First-principles data

## ordered AlSb$_{0.75}$As$_{0.25}$ (space group P$\bar{4}$3m, #215), Bi substitutional on Al, an ordered alloy
DD-RSH-CAM results
minimum stable charge state: 0.00 e

## cubic Sc2O3 (space group Ia-3), interstitial Ni
HSE06 results
remark: a lower state may be missing; a further charge may be stable; this method missed its lab check
minimum stable charge state: 0.00 e

## YAG (Y3Al5O12) (space group Ia-3d), Ni on Y's site
DD-RSH-CAM results
remark: a further charge may be stable; this method missed its lab check
minimum stable charge state: -2 e

## cubic Zn4SeS3 (space group P-43m), arsenic interstitial (As_i), an ordered alloy
DD-RSH-CAM results
remark: a lower state may be missing; this method missed its lab check
minimum stable charge state: -1 e

## tetragonal hafnium silicate (HfSiO4) (space group I41/amd), arsenic interstitial (As_i)
DD-RSH-CAM results
remark: a lower state may be missing; the carriers may be the host's own; a charge may not be stable; a further charge may be stable; this method missed its lab check
minimum stable charge state: -5 e

## InAlP2 (space group P-4m2), Nb on Al's site
DD-RSH-CAM results
minimum stable charge state: -1 e

## MgAl2O4 spinel (space group Fd-3m), interstitial Au
HSE06 results
remark: a lower state may be missing; this method missed its lab check
minimum stable charge state: -1 e

## orthorhombic silicon carbodiimide nitride (Si2CN4) (space group Aea2), calcium-for-silicon substitution (Ca_Si)
HSE06 results
minimum stable charge state: -2 e

## Al7BN8 (space group Cm), interstitial Ar, an ordered alloy
r2SCAN with HSE06 band edges results
remark: the carriers may be the host's own; a lower state may be missing
minimum stable charge state: -2 e